First-principles data

rev-vdW-DF2//r2SCAN+rVV10 gives the etch step HCl(g) → Cl (on 1 In) + H (on 1 P) (HCl splitting its H-Cl bond, starting over In and P) on bare InP(110) (1.47 nm² cell) (remark: not checked against measurements) an adsorption energy before reaction (negative if bound) of -0.30 eV, a reaction energy (from the separated reactants to the product) of -1.25 eV and an energy of the same dissociation (from the separated reactants to its lowest product found, which may be bonded otherwise than in the equation) of -1.37 eV.